Calculated properties

m-hafnium oxide, strontium incorporated on the hafnium sublattice next to fluorine incorporated on the oxygen sublattice (Sr(Hf)–F(O)), charge -1, on the O site with 3 Hf at 2.04 to 2.14 Å, atom: Sr with 6 O at 2.27 to 2.44 Å and 1 F at 2.30 Å, part of the defect | HSE06 ΔSCF on r2SCAN geometries (remark: such values missed their lab check, which had only other elements) | Sr 3d core-level shift with respect to Sr_Hf in the -2 charge state 0.55 eV